Calculated properties

Zr3Cr2N5 in C2/m
functional: DFT (PBEsol)
shortest nearest-neighbor distance: 2.071 Å

Co4Al5Si in C2/m
functional: r2SCAN meta-GGA
shortest nearest-neighbor distance: 2.283 Å

La3Ag4Sn2Ge2 in C2/m
functional: r2SCAN meta-GGA
shortest nearest-neighbor distance: 2.562 Å

ferrous pyrophosphate in C2/m
functional: r2SCAN meta-GGA
shortest nearest-neighbor distance: 1.520 Å

SrSbO2Cl in P2_1/m
functional: HSE06 hybrid DFT
shortest nearest-neighbor distance: 1.940 Å

Rb2VSe5 in C2
functional: r2SCAN meta-GGA
remark: not the ground state
shortest nearest-neighbor distance: 2.258 Å

Ca2ZnNAs in P2_1/m
functional: HSE06 hybrid DFT
shortest nearest-neighbor distance: 1.917 Å

TiGa2F8 in C2/m
functional: HSE06 hybrid DFT
shortest nearest-neighbor distance: 1.865 Å

Pd2Au in C2/c
functional: r2SCAN meta-GGA
shortest nearest-neighbor distance: 2.771 Å

Y6BS5 in C2/m
functional: r2SCAN meta-GGA
shortest nearest-neighbor distance: 2.588 Å

SrAgBiSe3 in P2_1/m
functional: HSE06 hybrid DFT
shortest nearest-neighbor distance: 2.715 Å

ZnIn5Ga4 in C2/m
functional: r2SCAN meta-GGA
shortest nearest-neighbor distance: 2.644 Å